Simulation summary

r2SCAN meta-GGA run on amorphous indium gallium zinc oxide with an atomic ratio of In:Ga:Zn = 1:3:6, Zn atom (bonded to 4 O; 3.69 Å from the defect) at interstitial H (charge -1; as a hydroxyl; nearest metals Zn at 2.4 Å, Zn at 2.5 Å, Ga at 2.8 Å, Ga at 2.9 Å and Zn at 2.9 Å) (remark: such values missed their lab check; a learned potential made the glass; it may ionize in a larger cell; metals trap two of the electrons, and in HSE06 such forms are almost never as stable as charge +1; the sign means little, as η is near 1) finished: quadrupole coupling C_Q of ⁶⁷Zn = 17.2 MHz, field-gradient asymmetry η = 0.96
r2SCAN meta-GGA run on a-InGaZnO₄ (cooling rate 3 K/ps), Zn atom (bonded to 4 O; 3.75 Å from the defect) at an O vacancy (charge +2; the missing O was bonded to 2 In and 1 Ga; nearest metals In at 2.5 Å, In at 2.6 Å, Ga at 2.6 Å, Ga at 3.2 Å and Zn at 3.2 Å) (remark: such values missed their lab check; a learned potential made the glass) finished: quadrupole coupling C_Q of ⁶⁷Zn = 18.3 MHz, field-gradient asymmetry η = 0.68
LAK on r2SCAN geometries run on amorphous indium gallium zinc oxide with an atomic ratio of In:Ga:Zn = 1:2:1, Zn atom (bonded to 3 O and 1 H; to 4 O without the defect; 1.71 Å from the defect) at an O vacancy holding one H (charge +1; as H on metal; the missing O was bonded to 1 Ga and 3 Zn; nearest metals Zn at 1.7 Å, Zn at 1.9 Å, Zn at 2.1 Å, Ga at 2.7 Å and In at 3.5 Å) (remark: such values missed their lab check; a learned potential made the glass) finished: quadrupole coupling C_Q of ⁶⁷Zn = 24.2 MHz
r2SCAN meta-GGA run on amorphous indium-zinc oxide (1:3 In:Zn), Zn atom (bonded to 4 O; 3.09 Å from the defect) at an O vacancy holding one H (charge -1; as H on metal; the missing O was bonded to 1 In and 3 Zn; nearest metals In at 1.4 Å, Zn at 1.8 Å, Zn at 2.1 Å, Zn at 2.7 Å and Zn at 3.3 Å) (remark: such values missed their lab check; a learned potential made the glass; it may ionize in a larger cell; metals trap two of the electrons, and in HSE06 such forms are almost never as stable as charge +1) finished: quadrupole coupling C_Q of ⁶⁷Zn = -25.6 MHz, field-gradient asymmetry η = 0.68
LAK on r2SCAN geometries run on amorphous indium gallium zinc oxide with an atomic ratio of In:Ga:Zn = 1:1:4, Zn atom (bonded to 4 O at 1.95 to 2.04 Å), pristine structure from quench run 4 (remark: such values missed their lab check; a learned potential made the glass) finished: quadrupole coupling C_Q of ⁶⁷Zn = 20.2 MHz
r2SCAN meta-GGA run on amorphous In-Ga-Zn oxide (In:Ga:Zn = 5:1:3), Zn atom (bonded to 4 O; 3.89 Å from the defect) at an O vacancy (charge 0; the missing O was bonded to 2 In, 1 Ga and 1 Zn; nearest metals In at 1.6 Å, In at 2.0 Å, Zn at 2.5 Å, Ga at 2.8 Å and Zn at 3.6 Å) (remark: such values missed their lab check; a learned potential made the glass) finished: quadrupole coupling C_Q of ⁶⁷Zn = 16.3 MHz, field-gradient asymmetry η = 0.83
LAK on r2SCAN geometries run on amorphous indium gallium zinc oxide with an atomic ratio of In:Ga:Zn = 1:1:2, Zn atom (bonded to 4 O at 1.88 to 2.00 Å), pristine structure from quench run 3 (remark: such values missed their lab check; a learned potential made the glass) finished: quadrupole coupling C_Q of ⁶⁷Zn = -20.8 MHz
r2SCAN meta-GGA run on amorphous indium-zinc oxide (1:5 In:Zn), Zn atom (bonded to 4 O; 3.61 Å from the defect) at interstitial H (charge -1; as H on metal; nearest metals Zn at 1.6 Å, Zn at 1.7 Å, Zn at 2.7 Å, Zn at 2.8 Å and In at 2.8 Å) (remark: such values missed their lab check; a learned potential made the glass; usually not the lowest form at this charge) finished: quadrupole coupling C_Q of ⁶⁷Zn = 24.5 MHz, field-gradient asymmetry η = 0.88
LAK on r2SCAN geometries run on amorphous indium gallium zinc oxide with an atomic ratio of In:Ga:Zn = 3:1:2, Zn atom (bonded to 4 O; 2.97 Å from the defect) at interstitial H (charge +1; as a hydroxyl; nearest metals Zn at 2.2 Å, Ga at 2.5 Å, In at 2.6 Å, In at 2.9 Å and In at 2.9 Å) (remark: such values missed their lab check; a learned potential made the glass) finished: quadrupole coupling C_Q of ⁶⁷Zn = 10.5 MHz
r2SCAN meta-GGA run on amorphous indium gallium zinc oxide with an atomic ratio of In:Ga:Zn = 5:1:6, Zn atom (bonded to 4 O at 1.97 to 2.04 Å), pristine structure from quench run 1 (remark: such values missed their lab check; a learned potential made the glass) finished: quadrupole coupling C_Q of ⁶⁷Zn = 11.4 MHz, field-gradient asymmetry η = 0.61
HSE06 on r2SCAN geometries run on amorphous In-Zn oxide (In:Zn = 1:2), Zn atom (bonded to 4 O; 2.51 Å from the defect) at an O vacancy holding two H (charge +2; as one H on metal and a hydroxyl; the missing O was bonded to 2 In and 2 Zn; nearest metals Zn at 1.9 Å, In at 2.0 Å, In at 2.3 Å, Zn at 3.0 Å and Zn at 3.5 Å) (remark: such values missed their lab check; a learned potential made the glass) finished: quadrupole coupling C_Q of ⁶⁷Zn = -23.6 MHz
r2SCAN meta-GGA run on amorphous In-Ga-Zn oxide (In:Ga:Zn = 4:2:3), Zn atom (bonded to 4 O; 3.47 Å from the defect) at an O vacancy holding one H (charge -1; as H on metal; the missing O was bonded to 2 In and 1 Ga; nearest metals In at 1.9 Å, In at 2.1 Å, Ga at 2.9 Å, In at 3.1 Å and Ga at 3.2 Å) (remark: such values missed their lab check; a learned potential made the glass; it may ionize in a larger cell; metals trap two of the electrons, and in HSE06 such forms are almost never as stable as charge +1; includes a lasting rearrangement of the glass) finished: quadrupole coupling C_Q of ⁶⁷Zn = -16.8 MHz, field-gradient asymmetry η = 0.63